Computed values

cubic Ta4Ba3O12 (Im-3m) / hybrid DFT (HSE06) / B (HSE06): 207 GPa / shear modulus (HSE06): 119 GPa / E (HSE06): 299 GPa
orthorhombic ZnIr3 (Imm2) / DFT (PBEsol) / net magnetization: 0.00 Bohr magnetons per atom
rhombohedral SnAlMo3Nb3 (R3), (10-10) facet / DFT (r2SCAN) / surface energy per unit area: 2.47 J/m^2
tetragonal CuYOSe (P4/nmm) / HSEsol / atomic volume: 15.9 Å3/atom
monoclinic dirubidium trimolybdate (C2/c) / hybrid DFT (HSE06) / computed band-gap energy: 5.07 eV
orthorhombic Co3Y3Si7 (Amm2) / DFT (r2SCAN) / degree of elongation of the equilibrium particle shape: 1.09 / Wulff shape flatness: 1.03 / weighted surface energy of the Wulff shape: 1.51 J/m^2 / ΔE_f (5 nm particle): -0.504 eV per atom / degree of sphericity of the equilibrium crystal habit: 0.94
rhombohedral Pd7Sr3B2 (R-3m), (0001) facet / RPBE / adsorption energy of atomic hydrogen at the GGA-RPBE level: -0.51 eV
LiLa4AuO8 (Cmmm) / DFT (r2SCAN) / B_0: 124 GPa
cubic BiPtSb (P213) / DFT (r2SCAN) / atomic volume: 24.4 Å3/atom
Bi16Ti15VO56 (P-1) / DFT (r2SCAN) / crystallographic density D_x: 7.41 g/cc / energy relative to competing phases: 43 meV atom⁻¹ / E_coh: 5.44 eV per atom
RuIrSb4C6O6F26 (P1) / r2SCAN+rVV10 (remark: the magnetic order is undecided) / max. atomic moment: 0.51 Bohr magnetons / spontaneous magnetization: 0.02 T / lowest energy among non-FM spin configurations, referenced to FM: 0.0 meV per magnetic atom
tetragonal Ga3Ru (P42/mnm) / the study of doping limits (r2SCAN+rVV10, against HSE06's band edges) / Fermi-level limit for hole doping, measured upward from the top of the valence band: -0.02 eV / n-type doping limit (E_CBM − E_F): -0.54 eV